With PET-OMAD-S+D3(BJ) (machine-learned potential), we obtain for Cd2 S1 Te1 (space group Cm) (+1% biaxial strain in the (010) plane) an energy relative to the unstrained structure of 1.457 meV per atom and an average in-plane stress (σ$_{xx}$ + σ$_{yy}$)/2 (tensile > 0) of 0.784 GPa.
With r²SCAN+D3(BJ), we obtain for Cd1 H2 Li1 (space group P4/mmm) an atomic volume of 11 Å^3/atom.
With DFT-PBE, we obtain for a two-dimensional crystal of Hf3 Se8 Zr1 (+6% uniaxial strain along a shortest lattice vector) an ionization energy of 5.6 eV.
Calculations on Ta2MoSi6 (space group I4/mmm) with MACE-MPA-0 (machine-learned potential) yield a G$_{Hill}$ of 140.5 GPa, a Young's modulus (Voigt–Reuss–Hill average) of 344.5 GPa, a C11 of 327.7 GPa, a C12 of 157.5 GPa, a C13 of 104.7 GPa and a C33 of 512.5 GPa.
Calculations on Ge1 O8 Si3 (space group C2) (+1.6% biaxial strain in the (001) plane, other dimensions held) with WC yield a theoretical lowest direct bandgap of 5.024 eV.
Calculations on Ge1 Mo1 Si1 (space group Cmmm) with optB88-vdW yield a near-Fermi-level density of states (DOS, window half-width ≈ 0.2 eV) of 0.149 states/eV per atom.
Calculations on Al2 Ga1 In1 O6 (space group Cm) (-1% uniaxial strain along [100]) with DFT-PBE yield a cell parameter a of 12.12 angstrom, a lattice parameter b of 3.057 angstrom, a c of 6.104 angstrom, a density of 5.090 g/cm3, an average nearest-neighbour interatomic distance of 1.890 angstrom and a minimum first-shell coordination distance d$_{min}$ of Ga of 1.886 angstrom.
With RPBE+SOC, we obtain for a two-dimensional crystal of Ge1 Se4 Sn1 a conduction band minimum below the vacuum level of 5.3 eV.